First-principles data

r²SCAN predicts that the recoil ejection of O from the surface of Pt(111), with a quarter layer of O in fcc hollows (2×2) (kick along the outward normal to the O atom, which has 3 O-Pt bonds to the surface and is outermost, 1.07 nm² cell at 0 K) has a mean O–Pt anchoring bond length, pre-kick of 2.02 angstrom, a Bader partial charge on the recoil oxygen atom before it is kicked of -0.70 e and an average QTAIM charge of the Pt atoms directly bonded to it before the impulse of 0.23 e.